WIr7 in Fm-3m, (331) facet / DFT (r2SCAN) / γ_surf 3.0 J m-2
FeIr7 in Fm-3m, neutral Fe vacancy / DFT (r2SCAN) / vacancy-induced change in total magnetic moment 4.53 Bohr magnetons